First-principles data

Q: What does HSE06 give for the vacancy-magnesium pair (V(In)–Mg(Zn)) in InGaZnO4 (P2/m) (modeled as an ordered alloy) (remark: Mg_Zn–v_In(-3) can rearrange into a lower defect; Mg_Zn–v_In can rearrange into a lower defect)?
A: The E_bind (isolated defects minus complex) for Mg(Zn)⁰ + V(In)⁻³ -> (Mg(Zn)-V(In))⁻³ is -0.04 eV.

Q: What does HSE06 give for La on Hf's site next to Si on Hf's site in HfO2 (Pca21) (remark: some electrons of La_Hf–Si_Hf(-3) may be the host's own)?
A: The E_bind (isolated defects minus complex) for La(Hf)⁻¹ + Si(Hf)⁻² -> (La(Hf)-Si(Hf))⁻³ is 0.10 eV.

Task: estimate the HSE06 result for the nitrogen-chlorine pair (N(Se)–Cl(Se)) in ZnSe.
Answer: E_bind (isolated defects minus complex) for Fermi level at the valence band maximum 0.49 eV, E_bind (isolated defects minus complex) for Fermi level in the middle of the gap 0.49 eV, E_bind (isolated defects minus complex) for Fermi level at the conduction band minimum 0.49 eV and E_bind (isolated defects minus complex) for neutral pair from neutral constituents 2.91 eV

Q: What does HSE06 give for the oxygen-aluminum pair (O(C)–Al(C)) in diamond (C)?
A: The E_bind (isolated defects minus complex) for Fermi level at the valence band maximum is 4.23 eV, the E_bind (isolated defects minus complex) for Fermi level in the middle of the gap is 3.92 eV, the E_bind (isolated defects minus complex) for Fermi level at the conduction band minimum is 2.94 eV and the E_bind (isolated defects minus complex) for neutral pair from neutral constituents is 5.69 eV.

Q: What does HSE06 give for the fluorine-carbon pair (F(i)–C(Si)) in zinc-blende SiGe (modeled as an ordered alloy) (remark: C_Si–F_i(-1) can rearrange into a lower defect; C_Si(0) can rearrange into a lower defect; F_i can rearrange into a lower defect)?
A: The E_bind (isolated defects minus complex) for C(Si)⁰ + F(i)⁻¹ -> (C(Si)-F(i))⁻¹ is -0.18 eV.

Q: What does HSE06 give for F on C's site next to P on Si's site in 4H-SiC (P63mc)?
A: The E_bind (isolated defects minus complex) for F(C)⁺² + P(Si)⁺¹ -> (F(C)-P(Si))⁺³ is -0.36 eV, the E_bind (isolated defects minus complex) for F(C)⁺¹ + P(Si)⁺¹ -> (F(C)-P(Si))⁺² is 0.37 eV, the E_bind (isolated defects minus complex) for F(C)⁰ + P(Si)⁺¹ -> (F(C)-P(Si))⁺¹ is 1.24 eV and the E_bind (isolated defects minus complex) for F(C)⁻¹ + P(Si)⁺¹ -> (F(C)-P(Si))⁰ is 1.83 eV.

Q: What does r2SCAN give for the aluminum-silver pair (Al(Zn)–Ag(Zn)) in ZnO?
A: The E_bind (isolated defects minus complex) for Ag(Zn)⁰ + Al(Zn)⁺¹ -> (Ag(Zn)-Al(Zn))⁺¹ is 0.21 eV and the E_bind (isolated defects minus complex) for Ag(Zn)⁻¹ + Al(Zn)⁺¹ -> (Ag(Zn)-Al(Zn))⁰ is 0.59 eV.

Task: estimate the HSE06 result for the zinc-silicon pair (Zn(In)–Si(In)) in InP.
Answer: E_bind (isolated defects minus complex) for Fermi level at the valence band maximum 0.28 eV, E_bind (isolated defects minus complex) for Fermi level in the middle of the gap 0.28 eV, E_bind (isolated defects minus complex) for Fermi level at the conduction band minimum 0.28 eV and E_bind (isolated defects minus complex) for neutral pair from neutral constituents 1.63 eV

Task: estimate the HSE06 result for the nitrogen-aluminum pair (N(O)–Al(Si)) in alpha-quartz SiO2 (remark: the host may rearrange around Al_Si–N_O(+2)).
Answer: E_bind (isolated defects minus complex) for Fermi level at the valence band maximum 2.26 eV

Task: estimate the HSE06 result for the nitrogen-calcium pair (N(O)–Ca(La)) in rhombohedral perovskite LaAlO3 (remark: the host may rearrange around Ca_La–N_O(0)).
Answer: E_bind (isolated defects minus complex) for neutral pair from neutral constituents 1.37 eV

Task: estimate the r2SCAN result for the hydrogen-vacancy pair (H(i)–V(Sb)) in GaSb (remark: v_Sb–H_i can rearrange into a lower defect; v_Sb can rearrange into a lower defect).
Answer: E_bind (isolated defects minus complex) for V(Sb)⁺¹ + H(i)⁺¹ -> (V(Sb)-H(i))⁺² 1.37 eV

Task: estimate the HSE06 result for Be on Ga's site next to a vacancy of Ga in zinc-blende GaAs (F-43m) (remark: Be_Ga–v_Ga(0) can rearrange into a lower defect; the host may rearrange around Be_Ga–v_Ga(0); Be_Ga–v_Ga can rearrange into a lower defect; v_Ga can rearrange into a lower defect).
Answer: E_bind (isolated defects minus complex) for Fermi level at the valence band maximum 0.27 eV and E_bind (isolated defects minus complex) for neutral pair from neutral constituents 0.27 eV